Simulation summary

With r²SCAN, against HSE06's band edges, we obtain for the point defect Ga_Si in MgBeSi₂P₄ (space group I4̄) an acceptor transition level relative to the valence band maximum of 0.35 eV and a trap depth of the deepest defect level, relative to the nearest band edge of 0.35 eV.